## F-43m GaP host with tellurium incorporated at 3.12% of the phosphorus lattice positions (7.7×10²⁰ cm⁻³), periodically repeated neutral dopants, lattice constants fixed at the undoped r2SCAN values, no SOC
DFT (r2SCAN) results
remark: the same calculation in HSE06 missed its lab check; the sampled k-points may miss some valleys
Fermi energy measured from the top of the valence band: 2.030 eV
m*<sub>opt</sub> (electrons): 0.416 m₀
bare plasma energy: 1.60 eV